r²SCAN run on Be₄Te₃Se in P-4m2, (001) facet, half a layer of Be termination above Se, from the bulk band edges finished: electron affinity = 3.1 eV
HSE run on Ba₂SiP₂ in P2₁/c, (011) facet, Ba termination above BaP, from the bulk band edges finished: electron affinity = 1.4 eV
HSE run on Cu₂HgO₄ in I4₁/amd, (105) facet, Cu (out of 3 Cu) termination above 2 O (out of HgO₃) and Cu, from the bulk band edges finished: electron affinity = 5.9 eV
r²SCAN run on dolomite CaMg(CO3)2 in R-3, (0001) surface, ending in half a plane of Mg over CO3, from the bulk band edges finished: electron affinity = 1.0 eV
r²SCAN+U run on SrNi₂(PO₄)₂ in P-1, (01-1) facet, O termination above O and O, from the bulk band edges finished: electron affinity = 3.3 eV
HSE run on MgZrO3 in R3c, (11-20) surface, ending in half a plane of O over O, half a plane of O and Mg2Zr2, from the bulk band edges finished: electron affinity = 1.7 eV
HSE run on Mg₂SnGeP₄ in I-4, (001) facet, half a layer of P termination above MgGe, from the bulk band edges finished: electron affinity = 3.7 eV
r²SCAN run on aluminium cyclohexaphosphate (AlP₃O₉), (100) facet, 2 O termination above Al, from the bulk band edges finished: electron affinity = 1.5 eV